Crystal & System & Method & Remark & off-center distance of the Zn dopant, charge state 0 [Å] \\
\hline
tetragonal BaO3Ti & substitutional Zn on the Ti site & r²SCAN & the perfect host is probably unstable at 0 K & 0.30 \\